Simulation summary

| formula | space group | system | method | remark | result |
|---|---|---|---|---|---|
| Cs6OCl4 | R-3c | electrons | r2SCAN with spin–orbit coupling | - | Seebeck coefficient S at T = 600 K and doping concentration 1e+18 cm⁻³ -474 μV K⁻¹; Seebeck coefficient S at T = 600 K and doping concentration 1e+19 cm⁻³ -279 μV K⁻¹; Seebeck coefficient S at T = 600 K and doping concentration 1e+20 cm⁻³ -111 μV K⁻¹ |
| LaScO2S | P4mm, #99 | n-type conduction | r2SCAN with spin–orbit coupling | - | Seebeck coefficient S at T = 600 K and doping concentration 1e+18 cm⁻³ -664 μV K⁻¹; Seebeck coefficient S at T = 600 K and doping concentration 1e+19 cm⁻³ -466 μV K⁻¹; Seebeck coefficient S at T = 600 K and doping concentration 1e+20 cm⁻³ -276 μV K⁻¹; Seebeck coefficient S at T = 600 K and doping concentration 1e+21 cm⁻³ -136 μV K⁻¹ |
| TiSnO4 | Cmmm, #65 | p-type transport | HSE06 with spin–orbit coupling | - | Seebeck coefficient S at T = 600 K and doping concentration 1e+18 cm⁻³ 650 μV K⁻¹; Seebeck coefficient S at T = 600 K and doping concentration 1e+19 cm⁻³ 452 μV K⁻¹; Seebeck coefficient S at T = 600 K and doping concentration 1e+20 cm⁻³ 259 μV K⁻¹; Seebeck coefficient S at T = 600 K and doping concentration 1e+21 cm⁻³ 101 μV K⁻¹ |
| CaAl2O4 | P2_1/m, #11 | n-type conduction | HSE06 with spin–orbit coupling | - | Seebeck coefficient S at T = 600 K and doping concentration 1e+18 cm⁻³ -685 μV K⁻¹; Seebeck coefficient S at T = 600 K and doping concentration 1e+19 cm⁻³ -488 μV K⁻¹; Seebeck coefficient S at T = 600 K and doping concentration 1e+20 cm⁻³ -299 μV K⁻¹; Seebeck coefficient S at T = 600 K and doping concentration 1e+21 cm⁻³ -128 μV K⁻¹ |
| BaNiF6 | R-3m | electrons | r2SCAN+U with spin–orbit coupling | - | Seebeck coefficient S at T = 600 K and doping concentration 1e+18 cm⁻³ -865 μV K⁻¹; Seebeck coefficient S at T = 600 K and doping concentration 1e+19 cm⁻³ -667 μV K⁻¹; Seebeck coefficient S at T = 600 K and doping concentration 1e+20 cm⁻³ -468 μV K⁻¹; Seebeck coefficient S at T = 600 K and doping concentration 1e+21 cm⁻³ -269 μV K⁻¹ |
| Na2UF8 | I4/mmm, #139 | n-type conduction | r2SCAN with spin–orbit coupling | The electrons are so heavy that they may hop rather than move in bands, which the calculation assumes | Seebeck coefficient S at T = 600 K and doping concentration 1e+18 cm⁻³ -879 μV K⁻¹; Seebeck coefficient S at T = 600 K and doping concentration 1e+19 cm⁻³ -680 μV K⁻¹; Seebeck coefficient S at T = 600 K and doping concentration 1e+20 cm⁻³ -482 μV K⁻¹; Seebeck coefficient S at T = 600 K and doping concentration 1e+21 cm⁻³ -281 μV K⁻¹ |
| SrAu2SnSe4 | I222, #23 | n-type conduction | HSE06 with spin–orbit coupling | - | Seebeck coefficient S at T = 600 K and doping concentration 1e+18 cm⁻³ -520 μV K⁻¹; Seebeck coefficient S at T = 600 K and doping concentration 1e+19 cm⁻³ -329 μV K⁻¹; Seebeck coefficient S at T = 600 K and doping concentration 1e+20 cm⁻³ -180 μV K⁻¹; Seebeck coefficient S at T = 600 K and doping concentration 1e+21 cm⁻³ -90 μV K⁻¹ |
| KNaThF6 | P-3, #147 | p-type transport | r2SCAN with spin–orbit coupling | The holes are so heavy that they may hop rather than move in bands, which the calculation assumes | Seebeck coefficient S at T = 600 K and doping concentration 1e+18 cm⁻³ 861 μV K⁻¹; Seebeck coefficient S at T = 600 K and doping concentration 1e+19 cm⁻³ 662 μV K⁻¹; Seebeck coefficient S at T = 600 K and doping concentration 1e+20 cm⁻³ 464 μV K⁻¹; Seebeck coefficient S at T = 600 K and doping concentration 1e+21 cm⁻³ 263 μV K⁻¹ |
| Ca4P2Te | I-42d, #122 | p-type transport | r2SCAN with spin–orbit coupling | - | Seebeck coefficient S at T = 600 K and doping concentration 1e+18 cm⁻³ 555 μV K⁻¹; Seebeck coefficient S at T = 600 K and doping concentration 1e+19 cm⁻³ 359 μV K⁻¹; Seebeck coefficient S at T = 600 K and doping concentration 1e+20 cm⁻³ 181 μV K⁻¹; Seebeck coefficient S at T = 600 K and doping concentration 1e+21 cm⁻³ 71 μV K⁻¹ |
| CoAsS | P2_13, #198 | n-type conduction | r2SCAN with spin–orbit coupling | The undoped crystal's own electrons and holes change the coefficient by 10 μV/K or more up to 10¹⁹ per cm³ at 900 K, and the second set's often at heavier doping and lower temperature too. Those values hang on the gap, and on giving electrons and holes the same relaxation time. r2SCAN usually makes a gap too narrow. HSE06 gives these bands a gap of 1.72 eV | Seebeck coefficient S at T = 600 K and doping concentration 1e+18 cm⁻³ -811 μV K⁻¹; Seebeck coefficient S at T = 600 K and doping concentration 1e+19 cm⁻³ -614 μV K⁻¹; Seebeck coefficient S at T = 600 K and doping concentration 1e+20 cm⁻³ -416 μV K⁻¹; Seebeck coefficient S at T = 600 K and doping concentration 1e+21 cm⁻³ -220 μV K⁻¹ |
| pyrochlore La2Hf2O7 | Fd-3m | electrons | r2SCAN with spin–orbit coupling | - | Seebeck coefficient S at T = 600 K and doping concentration 1e+18 cm⁻³ -825 μV K⁻¹; Seebeck coefficient S at T = 600 K and doping concentration 1e+19 cm⁻³ -627 μV K⁻¹; Seebeck coefficient S at T = 600 K and doping concentration 1e+20 cm⁻³ -428 μV K⁻¹; Seebeck coefficient S at T = 600 K and doping concentration 1e+21 cm⁻³ -225 μV K⁻¹ |
| AgBiP2S6 | P-1, #2 | p-type transport | HSE06 with spin–orbit coupling | - | Seebeck coefficient S at T = 600 K and doping concentration 1e+18 cm⁻³ 677 μV K⁻¹; Seebeck coefficient S at T = 600 K and doping concentration 1e+19 cm⁻³ 478 μV K⁻¹; Seebeck coefficient S at T = 600 K and doping concentration 1e+20 cm⁻³ 280 μV K⁻¹; Seebeck coefficient S at T = 600 K and doping concentration 1e+21 cm⁻³ 89 μV K⁻¹ |
| SrAl2H2 | P-3m1, #164 | n-type conduction | r2SCAN with spin–orbit coupling | The undoped crystal's own electrons and holes change the coefficient by 10 μV/K or more up to 10²⁰ per cm³ at 300 K, up to 10²⁰ at 600 K and up to 10²¹ at 900 K, and the second set's often at heavier doping and lower temperature too. Those values hang on the overlap, and on giving electrons and holes the same relaxation time. r2SCAN can close a real gap. HSE06 gives these bands no gap | Seebeck coefficient S at T = 600 K and doping concentration 1e+18 cm⁻³ -28 μV K⁻¹; Seebeck coefficient S at T = 600 K and doping concentration 1e+19 cm⁻³ -29 μV K⁻¹; Seebeck coefficient S at T = 600 K and doping concentration 1e+20 cm⁻³ -34 μV K⁻¹; Seebeck coefficient S at T = 600 K and doping concentration 1e+21 cm⁻³ -40 μV K⁻¹ |
| Li2SnF6 | P4_2/mnm, #136 | n-type conduction | r2SCAN with spin–orbit coupling | - | Seebeck coefficient S at T = 600 K and doping concentration 1e+18 cm⁻³ -554 μV K⁻¹; Seebeck coefficient S at T = 600 K and doping concentration 1e+19 cm⁻³ -357 μV K⁻¹; Seebeck coefficient S at T = 600 K and doping concentration 1e+20 cm⁻³ -172 μV K⁻¹; Seebeck coefficient S at T = 600 K and doping concentration 1e+21 cm⁻³ -45 μV K⁻¹ |
| LaAgOS | P4/nmm, #129 | n-type conduction | r2SCAN with spin–orbit coupling | - | Seebeck coefficient S at T = 600 K and doping concentration 1e+18 cm⁻³ -465 μV K⁻¹; Seebeck coefficient S at T = 600 K and doping concentration 1e+19 cm⁻³ -272 μV K⁻¹; Seebeck coefficient S at T = 600 K and doping concentration 1e+20 cm⁻³ -109 μV K⁻¹ |
| Ca2LaAgSe4 | P2/m | holes | r2SCAN with spin–orbit coupling | The undoped crystal's own electrons and holes change the coefficient by 10 μV/K or more up to 10¹⁸ per cm³ at 900 K, and the second set's often at heavier doping and lower temperature too. Those values hang on the gap, and on giving electrons and holes the same relaxation time. r2SCAN usually makes a gap too narrow. HSE06 gives these bands a gap of 1.75 eV | Seebeck coefficient S at T = 600 K and doping concentration 1e+18 cm⁻³ 727 μV K⁻¹; Seebeck coefficient S at T = 600 K and doping concentration 1e+19 cm⁻³ 529 μV K⁻¹; Seebeck coefficient S at T = 600 K and doping concentration 1e+20 cm⁻³ 334 μV K⁻¹; Seebeck coefficient S at T = 600 K and doping concentration 1e+21 cm⁻³ 158 μV K⁻¹ |
| KTiPSe5 | C2/m, #12 | p-type transport | HSE06 with spin–orbit coupling | - | Seebeck coefficient S at T = 600 K and doping concentration 1e+18 cm⁻³ 711 μV K⁻¹; Seebeck coefficient S at T = 600 K and doping concentration 1e+19 cm⁻³ 512 μV K⁻¹; Seebeck coefficient S at T = 600 K and doping concentration 1e+20 cm⁻³ 316 μV K⁻¹; Seebeck coefficient S at T = 600 K and doping concentration 1e+21 cm⁻³ 132 μV K⁻¹ |
| C7H7LaN2O8 | P-1 | holes | r2SCAN with spin–orbit coupling | The holes are so heavy that they may hop rather than move in bands, which the calculation assumes | Seebeck coefficient S at T = 600 K and doping concentration 1e+18 cm⁻³ 782 μV K⁻¹; Seebeck coefficient S at T = 600 K and doping concentration 1e+19 cm⁻³ 584 μV K⁻¹; Seebeck coefficient S at T = 600 K and doping concentration 1e+20 cm⁻³ 386 μV K⁻¹; Seebeck coefficient S at T = 600 K and doping concentration 1e+21 cm⁻³ 193 μV K⁻¹ |
| RbAlAs2O7 | P-1, #2 | p-type transport | r2SCAN with spin–orbit coupling | The holes are so heavy that they may hop rather than move in bands, which the calculation assumes | Seebeck coefficient S at T = 600 K and doping concentration 1e+18 cm⁻³ 765 μV K⁻¹; Seebeck coefficient S at T = 600 K and doping concentration 1e+19 cm⁻³ 567 μV K⁻¹; Seebeck coefficient S at T = 600 K and doping concentration 1e+20 cm⁻³ 368 μV K⁻¹; Seebeck coefficient S at T = 600 K and doping concentration 1e+21 cm⁻³ 166 μV K⁻¹ |
| InSiP3 | Pnma, #62 | n-type conduction | r2SCAN with spin–orbit coupling | The undoped crystal's own electrons and holes change the coefficient by 10 μV/K or more up to 10¹⁸ per cm³ at 300 K, up to 10¹⁹ at 600 K and up to 10²⁰ at 900 K, and the second set's often at heavier doping and lower temperature too. Those values hang on the gap, and on giving electrons and holes the same relaxation time. r2SCAN usually makes a gap too narrow. HSE06 gives these bands a gap of 0.50 eV | Seebeck coefficient S at T = 600 K and doping concentration 1e+18 cm⁻³ -60 μV K⁻¹; Seebeck coefficient S at T = 600 K and doping concentration 1e+19 cm⁻³ -175 μV K⁻¹; Seebeck coefficient S at T = 600 K and doping concentration 1e+20 cm⁻³ -198 μV K⁻¹; Seebeck coefficient S at T = 600 K and doping concentration 1e+21 cm⁻³ -77 μV K⁻¹ |
| Sr2YNbO6 | P2_1/c, #14 | p-type transport | r2SCAN with spin–orbit coupling | The holes are so heavy that they may hop rather than move in bands, which the calculation assumes | Seebeck coefficient S at T = 600 K and doping concentration 1e+18 cm⁻³ 861 μV K⁻¹; Seebeck coefficient S at T = 600 K and doping concentration 1e+19 cm⁻³ 663 μV K⁻¹; Seebeck coefficient S at T = 600 K and doping concentration 1e+20 cm⁻³ 464 μV K⁻¹; Seebeck coefficient S at T = 600 K and doping concentration 1e+21 cm⁻³ 267 μV K⁻¹ |
| CaPO3F·2H2O | P-1, #2 | n-type conduction | r2SCAN with spin–orbit coupling | - | Seebeck coefficient S at T = 600 K and doping concentration 1e+18 cm⁻³ -502 μV K⁻¹; Seebeck coefficient S at T = 600 K and doping concentration 1e+19 cm⁻³ -306 μV K⁻¹; Seebeck coefficient S at T = 600 K and doping concentration 1e+20 cm⁻³ -130 μV K⁻¹ |
| CaInAlF6 | P312, #149 | n-type conduction | r2SCAN with spin–orbit coupling | - | Seebeck coefficient S at T = 600 K and doping concentration 1e+18 cm⁻³ -678 μV K⁻¹; Seebeck coefficient S at T = 600 K and doping concentration 1e+19 cm⁻³ -480 μV K⁻¹; Seebeck coefficient S at T = 600 K and doping concentration 1e+20 cm⁻³ -284 μV K⁻¹; Seebeck coefficient S at T = 600 K and doping concentration 1e+21 cm⁻³ -110 μV K⁻¹ |
| Li16Ta2ON8 | R-3, #148 | n-type conduction | r2SCAN with spin–orbit coupling | - | Seebeck coefficient S at T = 600 K and doping concentration 1e+18 cm⁻³ -655 μV K⁻¹; Seebeck coefficient S at T = 600 K and doping concentration 1e+19 cm⁻³ -457 μV K⁻¹; Seebeck coefficient S at T = 600 K and doping concentration 1e+20 cm⁻³ -262 μV K⁻¹; Seebeck coefficient S at T = 600 K and doping concentration 1e+21 cm⁻³ -91 μV K⁻¹ |
| SrSi(AsO4)2 | C2/m, #12 | n-type conduction | r2SCAN with spin–orbit coupling | - | Seebeck coefficient S at T = 600 K and doping concentration 1e+18 cm⁻³ -489 μV K⁻¹; Seebeck coefficient S at T = 600 K and doping concentration 1e+19 cm⁻³ -294 μV K⁻¹; Seebeck coefficient S at T = 600 K and doping concentration 1e+20 cm⁻³ -121 μV K⁻¹ |
| KCuThS3 | Cmcm, #63 | n-type conduction | r2SCAN with spin–orbit coupling | - | Seebeck coefficient S at T = 600 K and doping concentration 1e+18 cm⁻³ -601 μV K⁻¹; Seebeck coefficient S at T = 600 K and doping concentration 1e+19 cm⁻³ -404 μV K⁻¹; Seebeck coefficient S at T = 600 K and doping concentration 1e+20 cm⁻³ -214 μV K⁻¹; Seebeck coefficient S at T = 600 K and doping concentration 1e+21 cm⁻³ -69 μV K⁻¹ |
| NaYO2 | C2/c, #15 | p-type transport | r2SCAN with spin–orbit coupling | - | Seebeck coefficient S at T = 600 K and doping concentration 1e+18 cm⁻³ 831 μV K⁻¹; Seebeck coefficient S at T = 600 K and doping concentration 1e+19 cm⁻³ 633 μV K⁻¹; Seebeck coefficient S at T = 600 K and doping concentration 1e+20 cm⁻³ 435 μV K⁻¹; Seebeck coefficient S at T = 600 K and doping concentration 1e+21 cm⁻³ 241 μV K⁻¹ |
| Zn2SiS4 | I-42m | electrons | HSE06 with spin–orbit coupling | - | Seebeck coefficient S at T = 600 K and doping concentration 1e+18 cm⁻³ -462 μV K⁻¹; Seebeck coefficient S at T = 600 K and doping concentration 1e+19 cm⁻³ -268 μV K⁻¹; Seebeck coefficient S at T = 600 K and doping concentration 1e+20 cm⁻³ -122 μV K⁻¹; Seebeck coefficient S at T = 600 K and doping concentration 1e+21 cm⁻³ -85 μV K⁻¹ |
| ZnO | R3m | holes | r2SCAN with spin–orbit coupling | The undoped crystal's own electrons and holes change the coefficient by 10 μV/K or more up to 10¹⁸ per cm³ at 900 K, and the second set's often at heavier doping and lower temperature too. Those values hang on the gap, and on giving electrons and holes the same relaxation time. r2SCAN usually makes a gap too narrow. HSE06 gives these bands a gap of 2.47 eV | Seebeck coefficient S at T = 600 K and doping concentration 1e+18 cm⁻³ 744 μV K⁻¹; Seebeck coefficient S at T = 600 K and doping concentration 1e+19 cm⁻³ 546 μV K⁻¹; Seebeck coefficient S at T = 600 K and doping concentration 1e+20 cm⁻³ 350 μV K⁻¹; Seebeck coefficient S at T = 600 K and doping concentration 1e+21 cm⁻³ 169 μV K⁻¹ |
| Er2O2Se | P-3m1, #164 | n-type conduction | r2SCAN with spin–orbit coupling | - | Seebeck coefficient S at T = 600 K and doping concentration 1e+18 cm⁻³ -597 μV K⁻¹; Seebeck coefficient S at T = 600 K and doping concentration 1e+19 cm⁻³ -400 μV K⁻¹; Seebeck coefficient S at T = 600 K and doping concentration 1e+20 cm⁻³ -212 μV K⁻¹; Seebeck coefficient S at T = 600 K and doping concentration 1e+21 cm⁻³ -73 μV K⁻¹ |
| cubic RuTe2 | - | n-type conduction | HSE06 with spin–orbit coupling | - | Seebeck coefficient S at T = 600 K and doping concentration 1e+18 cm⁻³ -422 μV K⁻¹; Seebeck coefficient S at T = 600 K and doping concentration 1e+19 cm⁻³ -235 μV K⁻¹; Seebeck coefficient S at T = 600 K and doping concentration 1e+20 cm⁻³ -85 μV K⁻¹ |
| CrP2 | C2/m, #12 | p-type transport | HSE06 with spin–orbit coupling | - | Seebeck coefficient S at T = 600 K and doping concentration 1e+18 cm⁻³ 25 μV K⁻¹; Seebeck coefficient S at T = 600 K and doping concentration 1e+19 cm⁻³ 25 μV K⁻¹; Seebeck coefficient S at T = 600 K and doping concentration 1e+20 cm⁻³ 26 μV K⁻¹; Seebeck coefficient S at T = 600 K and doping concentration 1e+21 cm⁻³ 24 μV K⁻¹ |